Calculated properties

Formula  Space group  Method  Result  observed
MoFeP  Pnma  r2SCAN  theoretical density 8.48 g/cm3; decomposition energy (negative if stable) 16 meV per atom; cohesive energy 5.02 eV atom⁻¹; total density of states (TDOS) at E<sub>F</sub> 0.37 per eV per atom  -
Hf<sub>2</sub>OsPtSb<sub>2</sub>  I-42d  rev-vdW-DF2  theoretical density 12.90 g/cm3; decomposition energy (negative if stable) -48 meV per atom  -
Sr<sub>2</sub>MgIrO<sub>6</sub>  I4/m  r2SCAN  theoretical density 6.60 g/cm3; cohesive energy 5.27 eV atom⁻¹  -
quartz-type gallium arsenate  -  r2SCAN  theoretical density 4.20 g/cm3; decomposition energy (negative if stable) -60 meV per atom; cohesive energy 4.50 eV atom⁻¹  density 4.2 g/cm³ (hexagonal)